Computed values

According to optB88-vdW, a zinc-on-gallium substitution (ZnGa) in ordered Ga0.5Al0.5As in P-3m1 (substituted fraction x = 1/9) (remark: doubtful: it includes the strain energy of another functional's geometry) has a ΔE_sub of 0.1 eV.
At the PBEsol+DMFT level, FeMn2S4 in Cm shows a largest screened d-shell local moment in the paramagnetic phase of 3.838 μB and a largest unscreened (instantaneous) d-shell local moment of 3.972 μB.